Compound & Symmetry & System & Method & on-site IFC along the stiffest principal axis (rest of the lattice fixed) [eV/Å²] & on-site force constant along the intermediate principal axis (all other atoms fixed) [eV/Å²] & Lowest eigenvalue of the single-atom Hessian (all other atoms frozen) [eV/Å²] & Harmonic ZPE(H) − ZPE(D) [meV] \\
\hline
rhombohedral LaAlO3 & R-3c & interstitial H (H_i), charge +1, C1 symmetry, atom: the defect's H, with 1 O and 2 La as neighbours & r²SCAN & 37.7 & 4.83 & 3.47 & 94 \\